## a-InGaZnO4 model prepared by cooling at 3 K/ps, H atom (of a hydroxyl; nearest O at 0.971 and 2.18 Å; its O has Zn at 1.97 Å (which has 4 O), In at 2.12 Å (6 O)) at interstitial H (charge +1; as a hydroxyl; nearest metals Zn at 2.4 Å, In at 2.7 Å, Zn at 2.9 Å, Ga at 3.0 Å and Zn at 3.0 Å)
HSE06 on r2SCAN geometries results
remark: such values missed their lab check, which had only other elements; a learned potential made the glass; includes a lasting rearrangement of the glass
electric quadrupole coupling constant C_Q of the ²H nucleus: 0.279 MHz
EFG tensor asymmetry: 0.06

## a-InGaZnO (In:Ga:Zn = 3:1:2), H atom (neighbours Zn at 1.78 Å (which has 4 O), In at 1.81 Å (5 O); nearest O at 2.22 and 2.45 Å) at interstitial H (charge -1; as H on metal; nearest metals Zn at 1.8 Å, In at 1.8 Å, Ga at 2.3 Å, Zn at 2.6 Å and In at 3.5 Å)
r²SCAN results
remark: such values missed their lab check, which had only other elements; a learned potential made the glass; usually not the lowest form at this charge
electric quadrupole coupling constant C_Q of the ²H nucleus: 0.048 MHz
EFG tensor asymmetry: 0.75